DFT results

Q: What does r²SCAN give for Cs₂NiAs₂ (space group Cmcm, #63) (temperature: 300, doping: 20)?
A: The N_v*K* for electrons (n = 10²⁰ cm⁻³, T = 300 K) is 3.5, the n-type power factor anisotropy at room temperature (best-axis peak over worst-axis value at the same doping) is 10.6, the p-type N_v*K* at room temperature and a carrier density of 10²⁰ cm⁻³ is 1.3 and the peak σS² along the most favourable axis relative to σS² along the least favourable axis at equal p-type doping (300 K) is 663.1.

Q: What does r²SCAN give for AgBiSe₂ (space group P3̄m1, #164) (temperature: 300, doping: 20)?
A: The N_v*K* for electrons (n = 10²⁰ cm⁻³, T = 300 K) is 2.2, the n-type power factor anisotropy at room temperature (best-axis peak over worst-axis value at the same doping) is 1.2, the p-type N_v*K* at room temperature and a carrier density of 10²⁰ cm⁻³ is 11.1 and the peak σS² along the most favourable axis relative to σS² along the least favourable axis at equal p-type doping (300 K) is 1.0.

Task: estimate the r²SCAN result for NaCuSe (space group P4/nmm, #129) (temperature: 300, doping: 20).
Answer: N_v*K* for electrons (n = 10²⁰ cm⁻³, T = 300 K) 0.7, n-type power factor anisotropy at room temperature (best-axis peak over worst-axis value at the same doping) 1.2, p-type N_v*K* at room temperature and a carrier density of 10²⁰ cm⁻³ 3.1 and peak σS² along the most favourable axis relative to σS² along the least favourable axis at equal p-type doping (300 K) 19.1

Q: What does r²SCAN give for Ba4HfTi3O12 (space group R3m) (temperature: 300, doping: 20)?
A: The N_v*K* for electrons (n = 10²⁰ cm⁻³, T = 300 K) is 3.3, the n-type power factor anisotropy at room temperature (best-axis peak over worst-axis value at the same doping) is 1.0, the p-type N_v*K* at room temperature and a carrier density of 10²⁰ cm⁻³ is 6.1 and the peak σS² along the most favourable axis relative to σS² along the least favourable axis at equal p-type doping (300 K) is 1.0.

Task: estimate the r²SCAN result for Cu2ZnGeTe4 (space group I-4) (temperature: 300, doping: 20).
Answer: N_v*K* for electrons (n = 10²⁰ cm⁻³, T = 300 K) 1.7, n-type power factor anisotropy at room temperature (best-axis peak over worst-axis value at the same doping) 1.3, p-type N_v*K* at room temperature and a carrier density of 10²⁰ cm⁻³ 1.7, peak σS² along the most favourable axis relative to σS² along the least favourable axis at equal p-type doping (300 K) 1.1 and two-signed Seebeck coefficient S (T = 300 K) -23 uV/K

Task: estimate the r²SCAN result for LiZrRhPb (space group F4̄3m, #216) (temperature: 300, doping: 20).
Answer: N_v*K* for electrons (n = 10²⁰ cm⁻³, T = 300 K) 3.5, n-type power factor anisotropy at room temperature (best-axis peak over worst-axis value at the same doping) 1.0, p-type N_v*K* at room temperature and a carrier density of 10²⁰ cm⁻³ 12.6 and peak σS² along the most favourable axis relative to σS² along the least favourable axis at equal p-type doping (300 K) 1.0